[RPBE//r2SCAN+rVV10] α-cristobalite SiO2(101) at a hydroxyl coverage of 4.9 nm⁻² (one OH per silanol Si), reaction OH* + NH3 → NH2* + H2O (surface group's replacement), cell area 1.63 nm² (remark: not checked against measurements): adsorption energy before reaction (negative if bound) = -0.43 eV, reaction energy (from the separated reactants to the separated products) = 0.47 eV, reaction energy (from the separated reactants to the separated products, at the best site found) = 0.42 eV, reaction energy (from the separated reactants to the adsorbed products, before desorption) = 0.07 eV, desorption energy of the gaseous product = 0.40 eV